{"compound": "TiCo6Al", "space_group": "P4/mmm", "method": "DFT-r2SCAN", "(ρλ)_max (worst transport axis) [×10⁻¹⁶ Ω m²]": 21.9, "transport spin polarisation [%]": -10}
{"compound": "ordered ScTe0.75Se0.25", "space_group": "Cmmm", "method": "DFT-r2SCAN", "(ρλ)_max (worst transport axis) [×10⁻¹⁶ Ω m²]": 35.1}
{"compound": "As4 Co3 Ni1", "space_group": "Pm", "method": "DFT-r2SCAN", "(ρλ)_max (worst transport axis) [×10⁻¹⁶ Ω m²]": 24.5, "transport spin polarisation [%]": 52}
{"compound": "As1 La1 Ni1 Rh1 Sn1", "space_group": "P4/nmm", "method": "DFT-r2SCAN", "(ρλ)_max (worst transport axis) [×10⁻¹⁶ Ω m²]": 25.8}
{"compound": "Am2 Cl8 Cs1", "space_group": "C2/m", "method": "r²SCAN+rVV10", "(ρλ)_max (worst transport axis) [×10⁻¹⁶ Ω m²]": 182, "transport spin polarisation [%]": 100}
{"compound": "Ge1 Mn1 Mo1", "space_group": "I4/mmm", "method": "DFT-r2SCAN", "(ρλ)_max (worst transport axis) [×10⁻¹⁶ Ω m²]": 72.9}
{"compound": "Cr1 Pd8 V2", "space_group": "C2/m", "method": "DFT-r2SCAN", "(ρλ)_max (worst transport axis) [×10⁻¹⁶ Ω m²]": 25.3, "transport spin polarisation [%]": 20}
{"compound": "Al1 Ir3 Zr2", "space_group": "P63/mmc", "method": "DFT-r2SCAN", "(ρλ)_max (worst transport axis) [×10⁻¹⁶ Ω m²]": 15.7}
{"compound": "YHf4Ru5", "space_group": "P4/mmm", "method": "DFT-r2SCAN", "(ρλ)_max (worst transport axis) [×10⁻¹⁶ Ω m²]": 25.7}
{"compound": "Pt5Cu2Ge", "space_group": "Pbam", "method": "DFT-r2SCAN", "(ρλ)_max (worst transport axis) [×10⁻¹⁶ Ω m²]": 13.4}
{"compound": "S2 Y3", "space_group": "R-3c", "method": "DFT-r2SCAN", "(ρλ)_max (worst transport axis) [×10⁻¹⁶ Ω m²]": 72.3}
{"compound": "Sr5Au2", "space_group": "C2/c", "method": "DFT-r2SCAN", "(ρλ)_max (worst transport axis) [×10⁻¹⁶ Ω m²]": 39.0}